SrGa2As2 (space group P2/m), (210) surface, ending in Ga over 2 Ga, from the bulk band edges | HSE06 hybrid DFT | E_vac − E_CBM 2.71 eV
trigonal CsFe3(SeO3)2F6(0001) surface (space group P-3m1), terminated by half a plane of Cs, with 3 O beneath, from the bulk band edges | r2SCAN+U | E_vac − E_CBM 3.16 eV
Cu3Cr4(PO4)6 (space group P-1), (001) surface, ending in half a plane of O over Cr, from the bulk band edges | HSE06 hybrid DFT | E_vac − E_CBM 4.26 eV
orthorhombic BaCaCuF6(010) surface (space group Imma), terminated by half a plane of F, with BaCaF2 beneath, from the bulk band edges | HSE06 hybrid DFT | E_vac − E_CBM 3.44 eV
orthorhombic LiO3(130) surface (space group Imm2), O-terminated, with LiO beneath, from the bulk band edges | r2SCAN meta-GGA | E_vac − E_CBM 5.51 eV
cubic Zn4B6O13(110) surface (space group I-43m), terminated by half a plane of Zn, with 3 O beneath, from the bulk band edges | HSE06 hybrid DFT | E_vac − E_CBM 3.18 eV
orthorhombic LaMnN2(101) surface (space group Pmmn), La-terminated, with MnN beneath, from the bulk band edges | HSE06 hybrid DFT (remark: The ionisation energy lies outside the usual range, so it may be wrong) | E_vac − E_CBM 0.94 eV
orthorhombic Cs2PdSb2(010) surface (space group Cmcm), Cs-terminated, with CsSb2 beneath, from the bulk band edges | r2SCAN+rVV10 | E_vac − E_CBM 1.56 eV
monoclinic SnGe2O6(100) surface (space group C2/c), O-terminated, with O and Ge beneath, from the bulk band edges | HSE06 hybrid DFT | E_vac − E_CBM 4.73 eV
TlNO3-III(100) surface (space group Pnma), terminated by 2 O, with N beneath, from the bulk band edges | r2SCAN meta-GGA | E_vac − E_CBM 3.47 eV
monoclinic Na2O2·8H2O(001) surface (space group C2/c), terminated by OH (out of O2H3), with O2H3 beneath, from the bulk band edges | r2SCAN+rVV10 | E_vac − E_CBM 0.70 eV
tetragonal AgCd2InS4(001) surface (space group I-42m), terminated by half a plane of Cd, with 2 S beneath, from the bulk band edges | r2SCAN+rVV10 | E_vac − E_CBM 4.48 eV
rock-salt PbPo(111) surface, terminated by half a plane of Po, with Pb beneath, from the bulk band edges | r2SCAN+rVV10 | E_vac − E_CBM 4.39 eV
monoclinic Bi2(SeO3)2(SeO4) (space group C2/c), (110) slab, O-terminated, with half a plane of O and Se beneath, from the bulk band edges | HSE06 hybrid DFT | E_vac − E_CBM 2.92 eV
tetragonal Zn2SiO4(100) surface (space group I-42m), terminated by 2 O, with Zn2Si beneath, from the bulk band edges | r2SCAN meta-GGA | E_vac − E_CBM 5.36 eV
Pb2MgTeO6 (space group Fm-3m), (111) surface, ending in half a plane of Mg over PbO3, from the bulk band edges | HSE06 hybrid DFT | E_vac − E_CBM 1.75 eV